- BiInTeSe2 (#160): HSE06 with spin-orbit coupling proportion of spin along one axis at the top of the valence band (HSE06 functional) 50 %, HSE06 spin-splitting energy ΔE at the VBM 158 meV, Rashba spin-orbit coupling parameter at the top of the valence band in HSE06 2.12 eV Å, overall uniaxial spin fraction at the valence band maximum in HSE06 50 %, valley splitting energy at the top of the valence band with the HSE06 hybrid functional 0.000 meV
- CsKSn2As2 (Pm): HSE06 with spin-orbit coupling proportion of spin along one axis at the top of the valence band (HSE06 functional) 91 %, HSE06 spin-splitting energy ΔE at the VBM 23 meV, Rashba spin-orbit coupling parameter at the top of the valence band in HSE06 0.21 eV Å, overall uniaxial spin fraction at the valence band maximum in HSE06 90 %, valley splitting energy at the top of the valence band with the HSE06 hybrid functional 0.000 meV